orthorhombic titanium disilicide (TiSi2) in Fddd, vacancy-assisted Rh migration, substitutional on the Ti site, paired with V_Ti, lattice parameters a < b < c
functional: optB86b-vdW on r²SCAN geometries
remark: not checked against measurements; an upper bound; activation energies built on it missed their lab check
migration barrier (along [1-10]): 3.90 eV
upper bound on the migration barrier (within the (001) plane): 4.17 eV
upper bound on the migration barrier (in all three dimensions): 4.17 eV
top of the highest hop in which the guest moves (above the lowest guest-vacancy pair): 3.66 eV

cubic titanium nitride (TiN) in Fm-3m, vacancy-assisted Ru migration, on the Ti sublattice, in a pair with one Ti vacancy
functional: DFT-r2SCAN
remark: not checked against measurements; activation energies built on it missed their lab check
migration barrier (in all three dimensions): 3.63 eV
top of the highest hop in which the guest moves (above the lowest guest-vacancy pair): 2.96 eV

cubic molybdenum (Mo) in Im-3m, monovacancy
functional: RPBE
remark: the same calculation in r2SCAN missed its lab check on diffusion in compounds, but not in pure metals
migration barrier: 1.18 eV
activation energy of diffusion, formation plus migration: 3.98 eV

cubic zirconium nitride (ZrN) in Fm-3m, vacancy-assisted Ag migration, on the N sublattice, in a pair with one N vacancy
functional: PBEsol on r²SCAN geometries
remark: not checked against measurements; activation energies built on it missed their lab check
migration barrier (in all three dimensions): 3.30 eV
top of the highest hop in which the guest moves (above the lowest guest-vacancy pair): 2.58 eV

silicon adatom on the platinum-terminated (101) face of Pt2Si in the I4/mmm structure, non-reconstructed surface, lowest-γ termination
functional: RPBE
remark: the same calculation in r2SCAN missed its lab check on pure metals' adatoms; this ideal face wouldn't be stable in equilibrium
migration barrier (along [010]): 0.37 eV
activation energy of diffusion, formation plus migration (along [010], stoichiometric crystal at 300 °C): 1.32 eV
migration barrier (across [010]): 0.37 eV
activation energy of diffusion, formation plus migration (across [010], stoichiometric crystal at 300 °C): 1.32 eV

cubic hafnium nitride (HfN) in Fm-3m, diffusion of interstitial Ru
functional: DFT-r2SCAN
remark: not checked against measurements; sensitive to the numerical settings
migration barrier (in all three dimensions): 0.33 eV
solution energy at the highest saddle (against bulk Ru): 9.46 eV
migration barrier as a true interstitial, never resting on a host atom's site: 0.19 eV

orthorhombic molybdenum mononitride (MoN) in Pnma, vacancy-assisted Co migration, Mo-site substitution plus Mo vacancy, b < c < a cell convention
functional: PBEsol on r²SCAN geometries
remark: not checked against measurements; the perfect host can distort, which makes this less sure; activation energies built on it missed their lab check
migration barrier (along [010]): 2.27 eV
upper bound on the migration barrier (within the (100) plane): 2.83 eV
top of the highest hop in which the guest moves (above the lowest guest-vacancy pair): 0.95 eV

diffusion of the Ni self-interstitial along the metastable form of the coincidence interface of Si-terminated NiSi2(111) with N-terminated TiN(111), coincidence-site match of 7:12 surface cells, θ = 10.9°, TiN strain -2.8%, -2.8%
functional: DFT-PBEsol
remark: the same calculation in r2SCAN missed its lab check; an idealized interface; the defect's lowest form includes an antisite, and might come apart; the clean interface may be only metastable
migration barrier (along [-101]): 1.93 eV
migration barrier (along [1-21]): 1.93 eV

indium phosphide (InP), diffusion of interstitial Al, path: the lowest for long-range travel, charge +3
functional: DFT-HSE06
migration barrier: 1.69 eV

beta-Si3N4 in P63/m, Ar migration by the interstitial mechanism, path: the lowest for long-range travel along one line, charge 0
functional: DFT-HSE06
remark: not checked against measurements
migration barrier: 0.05 eV
migration volume (positive if pressure raises the barrier): -0.1 Å³
slope of the migration barrier with tensile biaxial strain in the (001) plane: -6 meV/%
slope of the migration barrier with tensile strain under uniaxial stress along [100]: -2 meV/%

monoclinic ZrO2 in P21/c, Zn migration by the interstitial mechanism, path: the lowest for long-range travel within one plane, charge +2
functional: DFT-PBEsol
remark: not checked against measurements
migration barrier: 2.07 eV

the Si adatom on Si-terminated MnP-type NiSi(101), top atoms shifted to the lowest form found in the cut's own cell
functional: DFT-r2SCAN
remark: this method missed its lab check on pure metals' adatoms; this form of the face wouldn't be stable in equilibrium
migration barrier (along [010]): 0.04 eV

the Al adatom on Al-terminated θ-CuAl2(110), top atoms shifted to the lowest form found in the cut's own cell
functional: RPBE
remark: the same calculation in r2SCAN missed its lab check on pure metals' adatoms
migration barrier (along [1-11]): 0.50 eV
activation energy of diffusion, formation plus migration (along [1-11], stoichiometric crystal at 300 °C): 0.82 eV
migration barrier (across [1-11]): 0.29 eV
activation energy of diffusion, formation plus migration (across [1-11], stoichiometric crystal at 300 °C): 0.62 eV

cubic ruthenium aluminide (RuAl) in Pm-3m, vacancy-assisted Pd migration, on the Ru sublattice, in a pair with one Ru vacancy
functional: DFT-r2SCAN
remark: not checked against measurements; activation energies built on it missed their lab check
migration barrier (in all three dimensions): 2.29 eV
top of the highest hop in which the guest moves (above the lowest guest-vacancy pair): 1.91 eV

Rh surface vacancy on MnP-structured RhSi(010) with mixed Rh–Si termination, bulk-truncated surface
functional: DFT-r2SCAN
remark: this method missed its lab check on pure metals' adatoms; a lower path may exist
migration barrier (across [100]): 2.75 eV
activation energy of diffusion, formation plus migration (across [100], stoichiometric crystal at 300 °C): 3.54 eV

α-quartz silica, diffusion of interstitial Zn, path: the lowest for long-range travel along one line, charge 0
functional: DFT-HSE06
remark: not checked against measurements
migration barrier: 0.08 eV

Rh self-adatom on fcc Rh(110), bulk-truncated surface
functional: RPBE
remark: the same calculation in r2SCAN missed its lab check
migration barrier (along [-110]): 0.50 eV
activation energy of diffusion, formation plus migration (along [-110]): 0.98 eV
migration barrier (across [-110]): 0.77 eV
activation energy of diffusion, formation plus migration (across [-110]): 1.25 eV

orthorhombic zirconium disilicide (ZrSi2) in Cmcm, Zr self-interstitial
functional: DFT-r2SCAN
remark: this method missed its lab check on diffusion in compounds; a lower path may exist
migration barrier (along a): 0.66 eV
activation energy of diffusion, formation plus migration (along a, stoichiometric crystal at 300 °C): 6.92 eV
saddle-point energy relative to the unreconstructed defect (along a): 0.66 eV
migration barrier (along b): 4.32 eV
activation energy of diffusion, formation plus migration (along b, stoichiometric crystal at 300 °C): 10.58 eV
saddle-point energy relative to the unreconstructed defect (along b): 4.32 eV

HfSiO4 in I41/amd, H migration by the interstitial mechanism, path: the lowest for long-range travel, charge -1
functional: DFT-HSE06
remark: not checked against measurements
migration barrier: 0.44 eV
migration volume (positive if pressure raises the barrier): -0.7 Å³
slope of the migration barrier with tensile biaxial strain in the (001) plane: -8 meV/%
slope of the migration barrier with tensile strain under uniaxial stress along [100]: -4 meV/%

diffusion of the interstitial H along the Σ5 (210)[001] symmetric tilt grain boundary in L12 Al3Sc
functional: DFT-r2SCAN
remark: not checked against measurements
migration barrier (along [001]): 0.40 eV
migration barrier (along [1-20]): 0.49 eV
migration barrier in the easiest direction minus the bulk's: 0.24 eV
migration barrier in the easiest direction minus the bulk's, plus the segregation energy: -0.23 eV

Si adatom on the Hf/Si-terminated (110) surface of FeB-type HfSi, bulk-truncated surface
functional: RPBE
remark: the same calculation in r2SCAN missed its lab check on pure metals' adatoms; another, rearranged cut of this plane is lower; this ideal face wouldn't be stable in equilibrium
migration barrier (along [001]): 1.24 eV
migration barrier (across [001]): 1.44 eV

cubic tantalum carbide (TaC) in Fm-3m, vacancy-assisted Au migration, on the C sublattice, in a pair with one C vacancy
functional: optB86b-vdW on r²SCAN geometries
remark: not checked against measurements; activation energies built on it missed their lab check
migration barrier (in all three dimensions): 3.52 eV
top of the highest hop in which the guest moves (above the lowest guest-vacancy pair): 3.40 eV

fluorite-type CoSi2 in Fm-3m, Ge migration by the vacancy mechanism, path: the lowest for long-range travel, on Si's site, paired with a vacancy of Si
functional: DFT-PBEsol
remark: not checked against measurements
migration barrier: 1.71 eV

diffusion of the Al self-interstitial along the coincidence interface of CoAl(110) with Si-terminated 3C-SiC(111), coincidence-site match of 8:11 surface cells, θ = 12.4°, SiC strain 3.1%, -3.3%
functional: DFT-r2SCAN
remark: this method missed its lab check; an idealized interface; metastable, as the host can rebuild around the defect; the host has moments that may be an artifact; not relaxed in its magnetic state; may depend on the cell's width; the interface was relaxed in a higher electronic state
migration barrier (along [001]): 1.94 eV

cubic platinum dialuminide (PtAl2) in Fm-3m, Al_Pt–V_Pt defect complex
functional: RPBE
remark: the same calculation in r2SCAN missed its lab check on diffusion in compounds; a lower path may exist
migration barrier: 2.09 eV
activation energy of diffusion, formation plus migration (stoichiometric crystal at 300 °C): 4.86 eV

diffusion of the pair of substitutional Ge and a vacancy on Si sites along the Σ7 (321)[-111] symmetric tilt grain boundary in diamond-cubic Si, charge 0
functional: DD-PBE0
remark: not checked against measurements
migration barrier (along [-111]): 2.72 eV
migration barrier (along [1-45]): 2.72 eV
migration barrier in the easiest direction minus the bulk's: 2.15 eV
migration barrier in the easiest direction minus the bulk's, plus the segregation energy: -0.81 eV

diffusion of the interstitial H along the Σ5 (210)[001] symmetric tilt grain boundary in CsCl-type NiAl
functional: DFT-r2SCAN
remark: not checked against measurements
migration barrier (along [001]): 0.41 eV
migration barrier (along [1-20]): 0.91 eV
migration barrier in the easiest direction minus the bulk's: -0.14 eV
migration barrier in the easiest direction minus the bulk's, plus the segregation energy: -0.83 eV

hexagonal tantalum disilicide (TaSi2) in P6222, vacancy-assisted Na migration, on the Si sublattice, in a pair with one Si vacancy
functional: optB86b-vdW on r²SCAN geometries
remark: not checked against measurements; activation energies built on it missed their lab check
migration barrier (along [001]): 1.29 eV
upper bound on the migration barrier (in all three dimensions): 1.54 eV
top of the highest hop in which the guest moves (above the lowest guest-vacancy pair): 0.09 eV

hexagonal vanadium nitride (VN) in P-6m2, diffusion of interstitial Ru
functional: RPBE on r²SCAN geometries
remark: not checked against measurements; a lower path may be missing
migration barrier (along [001]): 1.01 eV
upper bound on the migration barrier (in all three dimensions): 1.14 eV
solution energy at the highest saddle (against bulk Ru): 12.46 eV
migration barrier as a true interstitial, never resting on a host atom's site: 0.41 eV

zinc-blende SiGe, diffusion of interstitial H, an ordered alloy, path: the lowest for long-range travel, charge -1
functional: DFT-PBEsol
remark: not checked against measurements
migration barrier: 0.75 eV
migration volume (positive if pressure raises the barrier): 0.5 Å³
slope of the migration barrier with tensile biaxial strain in the (001) plane: -3 meV/%
slope of the migration barrier with tensile strain under uniaxial stress along [110] (minimum over orientations): -27 meV/%
slope of the migration barrier with tensile strain under uniaxial stress along [110] (maximum over orientations): 24 meV/%

rutile tin dioxide, diffusion of interstitial Mn, path: the lowest for long-range travel along one line, charge +3
functional: DFT-r2SCAN
remark: not checked against measurements
migration barrier: 0.64 eV
migration volume (positive if pressure raises the barrier): 1.7 Å³

hexagonal tungsten carbide (WC) in P-6m2, vacancy-assisted Ru migration, on the C sublattice, in a pair with one C vacancy
functional: RPBE on r²SCAN geometries
remark: not checked against measurements; an upper bound; activation energies built on it missed their lab check
migration barrier (within the (001) plane): 3.48 eV
upper bound on the migration barrier (in all three dimensions): 4.76 eV
top of the highest hop in which the guest moves (above the lowest guest-vacancy pair): 1.76 eV